Computed values

KCdSb (P4/nmm), (100) surface, 19.2 Å film by DFT-HSE06 -> ionization energy 3.56 eV
phenacite-type Ge$_{3}$N$_{4}$(0001), 7.8-Å-thick slab by PBE+D3(BJ) -> ionization energy 5.93 eV
InGaNAs(11-20) (P3m1, trigonal), 3.7-Å-thick slab by DFT-PBEsol -> ionization energy 5.36 eV
AgCl, (001) film, about 11 Å thick, with Li for the outermost Ag by PBE+D3 -> ionization energy 5.45 eV
beryllium zinc sulfide BeZn$_{2}$S$_{3}$ (P3m1, trigonal), (11-20) facet, 5.5-Å-thick slab by HSE06@PBE -> ionization energy 6.99 eV
zinc-blende AlN(110), 13.8-Å-thick slab by PBE+D3(BJ) -> ionization energy 5.51 eV [observed: AlN (P63mc): ionisation energy = 9.5 eV (air-exposed epitaxial film, unchanged after sputter and anneal, synchrotron ARUPS)]
ordered Hg$_{0.5}$Cd$_{0.5}$Se, (11-20) surface slab, ≈9-Å-thick layer by DFT-PBE -> ionization energy 5.67 eV
Hg2SeTe (R3m), (11-20) surface, 11.2 Å film by HSEsol -> ionization energy 5.54 eV
hexagonal Na$_{3}$Bi(0001) (P6$_{3}$/mmc, hexagonal), 19.3-Å-thick slab by DFT-PBEsol -> ionization energy 2.84 eV
ordered Cd$_{0.5}$Zn$_{0.5}$S(11-20) (R3m, rhombohedral), 5.9-Å-thick slab by HSE06@PBE -> ionization energy 6.66 eV
2H-MoTe$_{2}$ (P6$_{3}$/mmc, hexagonal), freestanding sheet, 3 ML by SCAN -> ionization energy 4.91 eV [observed: MoTe2 (P63/mmc): ionisation energy = 4.9 eV ((0001) face, photoemission)]
CsCd4P3 (R-3m), (11-20) surface, 4.3 Å film by r2SCAN+D3(BJ)-ATM -> ionization energy 3.34 eV
ordered Cd$_{0.25}$Zn$_{0.75}$S, (11-20) surface slab, approximately 8 Å thick, indexed in the ordered unit cell, with Te on the outermost S sites by revPBE -> ionization energy 5.89 eV
alpha-Ga2O3 (R-3c), (0001) surface, 9.0 Å film by HSE06@PBE -> ionization energy 8.23 eV
In$_{4}$AlAs$_{2}$Sb$_{3}$(010) (Cm, monoclinic), 8.9-Å-thick slab by DFT-PBEsol -> ionization energy 4.80 eV
titanium tin sulfide TiSnS$_{4}$, (110) surface slab, approximately 8 Å thick, indexed in the ordered unit cell, with Te on the outermost S sites by DFT (LDA) -> ionization energy 5.74 eV